Simulation summary

Within HSE06, Ru substituting for Si in cubic CaSiO3 perovskite [Pm-3m] (1 in 7) is found to have a calculated widest DOS gap near the Fermi level EF of 1.951 eV, a calculated gap between the highest occupied and lowest unoccupied levels of 1.813 eV, a cell spin magnetic moment of 2 μB and a max. atomic spin moment ms of 1.442 μB. A neutral missing tellurium atom (site 6 of 6) in triclinic Zn3CdMg2Te6 [P1] (periodic cell with 24 atoms) was studied in N12-SX, where its calculated widest DOS gap near the Fermi level EF equals 2.186 eV and its calculated gap between the highest occupied and lowest unoccupied levels equals 2.186 eV. CdSb6S8I4 [P-1] was studied in LDA, where its calculated widest DOS gap near the Fermi level EF equals 1.256 eV and its calculated gap between the highest occupied and lowest unoccupied levels equals 1.256 eV. In the lab, undoped BaZrO3 (cubic perovskite, Pm-3m) shows a band gap of 5.33 eV. Within r2SCAN, gadolinium at the barium position in cubic barium zirconate [Pm-3m] (12.5% Gd doping) is found to have a calculated widest DOS gap near the Fermi level EF of 3.835 eV and a calculated gap between the highest occupied and lowest unoccupied levels of 0.000 eV. Within r2SCAN+rVV10, oxygen at the nitrogen position in rhombohedral Ba4N2FBr [R-3m] (sublattice concentration 1/8) is found to have a calculated widest DOS gap near the Fermi level EF of 1.006 eV and a calculated gap between the highest occupied and lowest unoccupied levels of 0.000 eV. monoclinic AlSrSiN3 [P21] was studied in LDA, where its calculated widest DOS gap near the Fermi level EF equals 3.252 eV and its calculated gap between the highest occupied and lowest unoccupied levels equals 3.252 eV. Within HSE06, zinc at the gallium position (site 6 of 6) in monoclinic AlGa6P2As5 [Cm] (sublattice concentration 1/12) is found to have a calculated widest DOS gap near the Fermi level EF of 1.639 eV and a calculated gap between the highest occupied and lowest unoccupied levels of 0.000 eV. Ga6AlP3As4 [Imm2] was studied in AM05, where its calculated widest DOS gap near the Fermi level EF equals 1.310 eV and its calculated gap between the highest occupied and lowest unoccupied levels equals 1.310 eV.